Computed values

compound & symmetry & case & method & remark & result & experiment \\
\hline
WCrB & Pnma & (100) surface, 8.8 Å film & rMGGAC & - & work function 4.84 eV & - \\
trigonal SrMg₂F₆ (101̄1) & P3̄1m & 13.6 Å thin film & r2SCAN & doubtful: it includes the strain energy of another functional's geometry & surface formation energy 0.62 J/m^2 & - \\
orthorhombic Ta₄NbMo₃ & Pmmm & neutral vacant Nb site (VNb), simulation box of 32 atoms & LDA & - & electronic DOS in a window of about ±0.4 eV centered on the Fermi energy 0.944 states/eV per atom & - \\
orthorhombic Fe₈InGaAl₆ & Fmmm & - & MS1 & doubtful: it includes the strain energy of another functional's geometry & formation energy per atom -0.19 eV per atom & - \\
tetragonal PtCu₄ & I4/m & - & MEAM (force field) & - & mean atomic volume 12.5 Å^3/atom & - \\
rhombohedral InSbGeTe₄ & R3m & - & HSEsol & - & calculated electronic band gap 0.41 eV & - \\
orthorhombic Sc₆Ru₄Ir & Imm2 & - & r2SCAN+SOC & - & calculated electronic band gap 0.00 eV & - \\
cubic WAl₁₂ & Im3̄ & Ti dopant on a W site (TiW), sublattice concentration 1/4 & r2SCAN & - & lattice parameter along the a axis 7.552 Å; mean dopant–neighbour distance over the 12 closest atoms 2.725 Å; volume change per atom 0.525 % & - \\
tetragonal TiTa₂Mo₅ & I4/mmm & neutral vacant Ta site (VTa), simulation box of 32 atoms & r2SCAN & - & electronic DOS in a window of about ±0.4 eV centered on the Fermi energy 0.817 states/eV per atom & - \\
CaLa3Se4 & Pm-3m & neutral Ca-on-Se antisite (next to 6 La), 32-atom cell & r2SCAN+SOC & - & electronic DOS in a window of about ±0.4 eV centered on the Fermi energy 0.468 states/eV per atom & - \\
orthorhombic La₃Ga₃Ge (010) & Imm2 & 11.1 Å thin film & HSE06 & - & electronic DOS in a window of about ±0.2 eV centered on the Fermi energy 0.550 states/eV per atom & - \\
PtS & P42/m & Co substituting for Pt (site 3 of 3), 6.25% Co & HSE06 & - & calculated widest DOS gap near the Fermi level E_F 1.161 eV; calculated energy gap between occupied and unoccupied states 1.161 eV; total spin moment m_s of the cell 1 μ_B; largest single-site spin moment (m_max) 1.101 μ_B & PtS (tetragonal, B17, P42/mmc): band gap 0.64 eV (polycrystal, thermal gap, p-type) \\